Crystal  Symmetry  Method  Highest phonon at Γ with LO-TO splitting [cm⁻¹]
ISbSe  Pnma  r²SCAN+D3  224
scheelite F4LiY  -  DFT-r2SCAN  587